Nb2WReSe8 (Pmm2), neutral Re-on-Se antisite (site 4 of 4), 24-atom cell
functional: HSE06 hybrid DFT
density of states within about 0.4 eV of the Fermi level: 0.184 states/eV per atom
spin polarisation near the Fermi level: 7.80 %
net spin moment of the cell: 0.783 μB
largest spin moment on one atom: 0.452 μB

orthorhombic Y2Ge3 (#71), Y_i^{0}, 25-site supercell
functional: r2SCAN meta-GGA
density of states within about 0.4 eV of the Fermi level: 0.418 states/eV per atom